Calculated properties

third transition state in the aqueous cleavage of the Si-Si bond of Si(SiH3)2(OH)-SiH3 (a cluster model of silicon) by HF2⁻, 3 further explicit waters, etchant at 1 mol/L, associative path; at this point: 2 H transfers by B3LYP-D4/C-PCM → Si-Si distance (bond to the leaving group) 4.023 Å, magnitude of the imaginary frequency 419 cm-1
the gas-phase dissociative ionization e⁻ + MoF2Cl4 → MoF2Cl3⁺ + Cl + 2 e⁻ by r2SCAN-D4//ωB97X-D3(BJ) (remark: not checked against measurements) → thermochemical threshold energy at 0 K 10.94 eV
the reaction CH3C(CH2)CH3* → CH3C(CH)CH3* + H* on Al-terminated γ-TiAl(110) by RPBE//rev-vdW-DF2 (remark: not checked against measurements) → reaction energy (each species adsorbed separately) 0.22 eV
two-atom system of uncharged Li and Ba in free space, lowest electronic state found, spin-unrestricted by scalar-relativistic MP2 (remark: unlike r2SCAN's) → net number of unpaired spins (0.1 Å apart) 5, net number of unpaired spins (0.4 Å apart) 1, net number of unpaired spins (2.4 Å apart) 1